First-principles data

(101) surface of α-cristobalite SiO2 with 4.9 F/nm², ligand transfer F* + Htfac → tfac* + HF (tfac = trifluoroacetylacetonate), which hands tfac to a top Si atom (originally bonded to 3 O and 1 F), cell area 1.63 nm² by RPBE//r2SCAN+rVV10 (remark: not checked against measurements) => energy of adsorption before the reaction step (negative if bound) 0.27 eV, E(adsorbed products) − E(separated reactants) 1.81 eV, energy change of reaction at infinite separation of reactants and products, using the lowest-energy form of the surface found 1.37 eV
AlN(11-20) (clean surface), reaction GaCl3(g) → GaCl2* + Cl* (dissociative adsorption; GaCl2 goes to the Al atom and Cl to the N atom) at two bonded surface atoms (bare Al and bare N), simulation cell of area 1.07 nm² by rev-vdW-DF2//r2SCAN+rVV10 (remark: not checked against measurements) => energy change on reactant adsorption (adsorbed minus separated) -3.23 eV
H/Si(110) at a coverage of one H on every top-layer Si atom, etch step (*Si)(*SiH)2Si(NH2) + H2O(g) → (*Si)(*SiH)Si(NH2)(OH) + *SiH2 (H2O breaking the Si-Si chain bond), in-plane cell area of 1.25 nm² by HSE06-D3(BJ)//r2SCAN+rVV10 with a CCSD(T) cluster correction (remark: not checked against measurements) => energy change on adsorption of the intact reactant (negative if bound) -0.26 eV, energy change on forming the product from the separated reactants 0.33 eV
Ge(111):F with one F per top Ge, etch step (*Ge)GeF3 + Br2(g) → *GeBr + GeBrF3(g) (Br2 breaking the last Ge-Ge back bond; once the site has reacted with 2 F2), cell area 1.25 nm² by RPBE//r2SCAN+rVV10 (remark: not checked against measurements; an adsorbed atom starts beneath the surface) => energy of adsorption before the reaction step (negative if bound) 0.64 eV, reaction energy from the separated reactants to the separated products -1.94 eV
a-Si3N4 with 4.3 NH2/nm² and 4.3 NH/nm², etch step (*N)Si(OH)3 + H2O(g) → *NH + Si(OH)4(g) (H2O breaking the last Si-N back bond; once the site has reacted with 2 H2O), reaction site: Si, initial bonds to O: 1.62, 1.64 and 1.64 Å, to N: 1.75 Å, bond broken: 1.75 Å, cell area: 1.16 nm² by RPBE//r2SCAN+rVV10 (remark: not checked against measurements; one patch of a glass that a learned potential made; one site of one small amorphous model; the surface is metastable, as it has a lower form) => energy change on adsorption of the intact reactant (negative if bound) -0.21 eV
InN (10-10) surface, otherwise clean, reaction Ga(CH3)3(g) + NH2* → NH(Ga(CH3)2)* + CH4(g) (exchange with a surface group; the two bonds swap partners) at a surface In atom, H on an adjacent N, 1.61 nm² surface cell by RPBE//r2SCAN+rVV10 (remark: not checked against measurements; the surface rearranged as it relaxed) => energy of adsorption before reaction, with negative values for bound states -0.46 eV, reaction energy from separated reactants to separated products -0.18 eV, reaction energy excluding product desorption (separated reactants to adsorbed products) -0.14 eV, E_des of the gaseous product -0.04 eV
(100)-oriented Si0.5Ge0.5 with a 2×1 surface whose dimer atoms each carry one H, etch step (*Ge)2(*SiH)Ge• + NF3(g) → (*Ge)2(*SiH)GeF + NF2(g) (the dangling bond taking F from NF3), in-plane cell area of 1.22 nm² by RPBE//r2SCAN+rVV10 (remark: not checked against measurements; one random arrangement of the alloy) => energy change on adsorption of the intact reactant (negative if bound) 0.11 eV, reaction energy from separated reactants to separated products -2.10 eV, final-state energy relative to the separated reactants (products still adsorbed) -1.95 eV, desorption energy of the gas-phase product -0.16 eV
clean GaAs(001)-c(4×4)β surface, reaction NH3(g) → NH2* + H* (dissociative adsorption) at the two atoms of one dimer (bare As and bare As), mid-block dimer, 1.28 nm² periodic cell by RPBE//r2SCAN+rVV10 (remark: not checked against measurements) => energy of adsorption before reaction, with negative values for bound states 0.02 eV